{"formula": "o-HfO2", "sg": "Pca21, no. 29", "case": "W replacing Hf, charge -1, spin 3/2, about C1 symmetry, nucleus: O with 2 Hf at 2.01 to 2.11 Å and 1 W at 2.07 Å, 2.07 Å from the atom with the most spin", "xc": "PBEsol on HSE06 geometries", "remark": "the electron may be partly the host's own", "¹⁷O Fermi contact term [MHz]": -1.46, "axial component of the ¹⁷O hyperfine tensor, (A∥ − A_iso)/2 [MHz]": 2.12, "Voronoi spin population of the atom [electrons]": 0.121}